* TiAl3-type Ga₃Hf(001) surface, terminated by 2 Ga, with HfGa beneath: r²SCAN work function 4.65 eV
* cinnabar-type HgSe in P3221, (10-12) surface, ending in Se over Hg: r²SCAN+rVV10 outer atoms move out from slab middle (Se) 0.75 Å
* Na2ZnV2O7 in P-421m, (101) surface, ending in O (out of 3 O) over Na, 2 O (out of 3 O) and V, from the bulk band edges: r²SCAN ionization potential 7.23 eV
* cubic ZnSe in F4̄3m, cubic, Niᵢ diffusion, zinc-blende, charge state 0: HSE migration barrier (in all three dimensions) 0.50 eV
* orthorhombic CdPt₂Ca₂(011) surface in Immm, orthorhombic, terminated by a half layer of Cd, with Pt beneath: r²SCAN tensile surface stress averaged over directions 0.9 N/m
* zircon-type VYO₄, point defect Hᵢ: HSE emission width at 300 K (hole capture at charge 0) 0.78 eV
* hexagonal FeI₃O₉(112̄0) surface in P6₃, hexagonal, terminated by a half layer of Fe, with O beneath: r²SCAN moment within spheres of topmost atoms (Fe) 3.61 μB
* rhombohedral Ta₆C₃N(0001) surface in R3, rhombohedral, N-terminated, with 3 Ta beneath: r²SCAN work function 4.88 eV
* monoclinic Ba₃Sb₂S₇ in C2/c, monoclinic, point defect Hᵢ: HSE transition level above valence band (+1/-1) 1.36 eV, transition level below conduction band (+1/-1) 1.43 eV
* zinc blende InSb, point defect Zr_In, in the growth that favours it most: r²SCAN+rVV10 with HSE06 band edges (remark: further charges may be stable) formation energy with Fermi level at valence band top (charge +1) 1.57 eV, formation energy with Fermi level at valence band top (charge 0) 1.93 eV
* tetragonal GaZn₂PN₄ in I4̄, tetragonal, point defect V_Ga: r²SCAN with HSE06 band edges emission width at 300 K (electron capture at charge -2) 0.58 eV
* triclinic DyPSe₃S in P1̄, triclinic, point defect V_Se, site 2i at 0.07 0.04 0.73, in the growth that favours it most: r²SCAN+rVV10 with HSE06 band edges (remark: further charges may be stable) formation energy with Fermi level in mid gap 1.11 eV
* cubic Y2O3 in Ia-3, Be on Y's site, site 8a at 0 0 0: r²SCAN with HSE06 band edges zero phonon line (electron capture at charge 0) 4.12 eV, relaxation energy (electron capture at charge 0) 1.12 eV, mean phonon energy (electron capture at charge 0) 50 meV, lower bound on the Huang Rhys factor (electron capture at charge 0) 22.5, classical barrier to nonradiative capture (electron capture at charge 0) 2.00 eV, emission peak if radiative (electron capture at charge 0) 3.00 eV
* hexagonal InPdHo(101̄0) surface in P6̄2m, hexagonal, terminated by a half layer of InPdHo, with In beneath: r²SCAN outer atoms move out from slab middle (Pd) -0.27 Å, outer atoms move out from slab middle (In) 0.14 Å, outer atoms move out from slab middle (Ho) -0.35 Å
* alpha-BeO, V_O–Li_Be pair: HSE (remark: some electrons of Li_Be–v_O(-4) may be the host's own; Li_Be–v_O(-4) has rearranged away from the named sites; Li_Be–v_O(-4) may not be converged; shallow levels aren't counted) lowest stable charge -4 e
* Pb4Zr3TiO12 in Cm, (010) surface, ending in half a plane of Pb2Zr2O2 over O: r²SCAN outer atoms move out from slab middle (Zr) -0.14 Å, outer atoms move out from slab middle (O) 0.28 Å, outer atoms move out from slab middle (Pb) -0.44 Å
* cubic ordered InSb₀.₂₅As₀.₇₅ in P4̄3m, cubic, isolated Cu solute atom: r²SCAN+rVV10 (remark: it replaces In; with a chemical potential of -0.4 eV for the replaced atom) heat of solution from its element 1.35 eV
* Mg₀.₇₅Mn₀.₂₅Se in P6₃mc, hexagonal, random substitutional alloy: r²SCAN+rVV10 formation energy -1.31 eV per atom
* trirutile-type NiSb₂O₆(100) surface, terminated by 3 O, with NiSb₂ beneath: r²SCAN+U filled surface states above valence top 0.70 eV, tensile surface stress averaged over directions 1.5 N/m
* AgMn2InTe4 in I-42m, neutral Ag vacancy, Ag-rich: r²SCAN+rVV10 unrelaxed formation energy 1.18 eV
* monoclinic Al₂Ag₂Te₃S in C2, monoclinic, point defect V_Te, site 2a at 0 0.7 0, in the growth that favours it most: r²SCAN+rVV10 with HSE06 band edges formation energy with Fermi level at valence band top (charge +2) 1.40 eV, formation energy with Fermi level at valence band top (charge +1) 2.46 eV, formation energy with Fermi level at valence band top (charge 0) 2.21 eV, formation energy with Fermi level at valence band top (charge -1) 3.59 eV, formation energy with Fermi level at valence band top (charge -2) 5.26 eV
* monoclinic Ba₂SiTe₂Se₂(011) surface in P2₁/m, monoclinic, BaTe-terminated, with Se beneath, from the bulk band edges: HSE electron affinity 2.42 eV
* BaMg(CO3)2 in R-3c, Al on Mg's site, in the growth that favours it most: r²SCAN with HSE06 band edges (remark: further charges may be stable) formation energy with Fermi level at valence band top (charge +1) -2.54 eV
* huntite-type SmFe₃B₄O₁₂(112̄3) surface, O-terminated, with 2 O and B beneath, from the bulk band edges: HSE (remark: 4f levels left out) ionization potential 7.69 eV